Simulation summary

crystal	space group	functional	V/N [Å³ per atom]
GeSeS	P21/c	DFT-r2SCAN	27.6
OsIn31P32	P-43m	r²SCAN+rVV10	25.3